| formula | symmetry | system | method | remark | result |
|---|---|---|---|---|---|
| Pt$_{3}$Ca$_{5}$ | No. 140 | after r2SCAN structural relaxation | PBEsol | - | ballistic conductance per unit area across the (001) plane 0.252 ×10¹⁵ S/m²; ballistic conductance per unit area across the (100) plane 0.205 ×10¹⁵ S/m²; ballistic conductance per unit area across the (110) plane 0.207 ×10¹⁵ S/m²; ballistic conductance per unit area across the (101) plane 0.239 ×10¹⁵ S/m²; ballistic conductance per unit area across the (111) plane 0.231 ×10¹⁵ S/m² |
| a stack of amorphous HfO2 between TaN(001) electrodes with 4.8 more O per nm² | - | interface 2 | LAK | one small model of the interface; the same calculation in HSE06 failed its lab check on electron barriers | p-type Schottky barrier height (Fermi level to oxide VBM) 3.45 eV |
| Ge(100)-(2×1), with one OH and one H on each dimer, and every OH on the same side of the row | - | gain peak (mostly the antisymmetric C-H stretch of CH3 bonded to N) in the infrared difference spectrum (after less before, reacting groups only, field normal to the surface, 20 cm-1 line width) of the step O-H* + Hf(NEtMe)4 → O-Hf(NEtMe)3* + HNEtMe, 1.3 nm² cell | r2SCAN+rVV10 | not checked against measurements; this method's intensities are noisy on Si and Ge, and weak ones by twofold or more; the product may have lower forms | infrared intensity per cell of a single line as high as the gain peak 21 km/mol |
| SiBr$_{3}$CH$_{3}$(a) → SiBr$_{2}$CH$_{3}$(a) + Br(a) on the Si-terminated (10$\bar{1}$2) face of TaSi$_{2}$ | - | - | r2SCAN+rVV10//rev-vdW-DF2 | the same calculation in rev-vdW-DF2 missed its lab check | forward activation barrier from the adsorbed reactant 0.51 eV; apparent activation barrier, referenced to the gas-phase reactant -0.02 eV |
| one Cs atom on a free-standing pristine MoSe$_{2}$ monolayer with the trigonal prismatic 1H structure | - | - | RPBE on r2SCAN+rVV10 geometries | not checked against measurements | barrier to cross the sheet from its landing position 10.84 eV |
| pristine cobalt (0001) substrate | - | surface Co atom (bonded to 9 Co, and to O and C of the adsorbate; 0.1 Å above the adsorbate-free surface's top heavy atom; one of 2 alike) beside reacted W(CO)6 (split into C5O5W (on Co) and CO (on Co)), coverage 1.19 × 10¹⁴ cm⁻² | r2SCAN ΔSCF on r2SCAN+rVV10 geometries | its lab check passed, but had no case like this; its calibration, in a metal, may not carry over; other products may be lower; about the mean of a spin-split line | Co 2p3/2 XPS peak position on a Fermi-referenced binding-energy scale calibrated with one measured line 778.28 eV |
| H$_{2}$ adsorbed on the amorphous InGaZnO$_{4}$ surface carrying 6.9 OH per square nanometre | - | adsorbed without dissociation, 0.86/nm² | RPBE-D3//r2SCAN+rVV10 | not checked against measurements; one small patch, and a learned potential made the glass; the surface is metastable, as it has a lower form | adsorbate binding energy E$_{b}$ (more negative = stronger binding) -0.14 eV |
| clean ruthenium (0001) surface | - | reaction N2H4 → NH2* + NH2* (dissociative adsorption), 1.01 nm² supercell | r2SCAN+rVV10 | - | ZPE contribution to the surface reaction barrier E$_{a}$, referenced to the adsorbed reactant -0.11 eV; ΔZPE of the transition state relative to the separated reactants -0.03 eV; ΔZPE_ads before reaction 0.08 eV; ΔE$_{ZPE}$ of the product state, referenced to the separated reactants -0.03 eV |
| GaN (space group P63mc) doped with 1.2×10²¹ cm⁻³ Ge (2.78% of the N sublattice) | - | periodic neutral impurities, r2SCAN lattice of the undoped host, spin-orbit coupling neglected | TASK on r2SCAN geometries | not checked against measurements; the valence band edge is ill-defined | computed mean energy of the second-lowest minority-spin impurity band in the gap (above the valence band edge) 1.09 eV; computed bottom of the second-lowest minority-spin impurity band in the gap (above the valence band edge) 0.87 eV; computed top of the second-lowest minority-spin impurity band in the gap (above the valence band edge) 1.62 eV; filling of the second-lowest minority-spin impurity band in the gap 87 %; share on Ge of the second-lowest minority-spin impurity band in the gap 31 %; fraction of the second-lowest minority-spin in-gap impurity band localized on the neighbors of Ge 26 % |
| gallium monophosphide | - | germanium substituting for phosphorus, net charge -1 per defect, number density 1 x 10^20/cm^3, scattering by free charge carriers excluded | r2SCAN + T-matrix and Boltzmann transport | this method missed its lab check on dopants that give free carriers; the defect's scattering is probably a little low | κ$_{ph}$ at T = 200 K 89.0 W m-1 K-1; κ$_{ph}$ at T = 400 K 45.9 W m-1 K-1; κ$_{ph}$ at T = 600 K 31.0 W m-1 K-1 |
| α-cristobalite SiO2(101) with 2.4 OSiMe3 and 2.4 OH per nm² | - | C atom (in a molecule with no bond to the surface; bonded to H, N and C; one of 2 alike) of intact adsorbed pyridine, coverage 0.61 per nm² | HSE06 ΔSCF on r2SCAN+rVV10 geometries | its lab check passed, but had no case like this; one of several forms of this termination | C 1s binding energy (referenced to the vacuum level of the adsorbate-free surface, calibrated to one measured line) 290.97 eV |
| aq. reaction producing SiH$_{2}$(OH)$_{2}$ + SiH(SiH$_{3}$)$_{3}$ from H$_{2}$O + Si(SiH$_{3}$)$_{3}$(SiH$_{2}$OH) | - | pure water as a continuum only, non-dissociated solutes at 1 mol/L | DLPNO-CCSD(T)/CBS//B3LYP-D4 plus ωB97M-V/SMD solvation | checked against only a few measurements | free-energy change ΔG from reactants to products at 25 °C -99.4 kJ/mol |
| free-standing (001) slab of tetragonal (P42/nmc) HfO$_{2}$ with 8 cation layers | - | indices in the a, b, c = 3.6, 3.6, 5.2 Å setting, adsorbate-free | r2SCAN+rVV10 | the same calculation in HSE06 missed its lab check; the k-mesh can miss a band edge | ionisation energy from the bulk band edge (mean of both faces) 8.35 eV |
| gaseous FeH(CO)2 | - | name: dicarbonylhydridoiron | CCSD(T)//ωB97X-D3(BJ) | not checked against measurements; a ground state's spin is unsure; a structure keeps a stray imaginary mode | adiabatic ionisation potential (AIP) 7.27 eV |
| gas-phase ion-pair formation e⁻ + BMe2I → BMeI⁺ + CH3⁻ + e⁻ | - | - | ωB97M-V//ωB97X-D3(BJ) | not checked against measurements | 0 K thermochemical limit for the reaction 10.88 eV |
| Cu monomer on W(110) with a quarter of the first-layer atoms replaced by Sn | - | - | PBEsol | the same calculation in r2SCAN+rVV10 missed its lab check on metal adatoms; the added element's arrangement is assumed | energy change on adsorbing an isolated atom on the surface (negative if bound) -3.598 eV |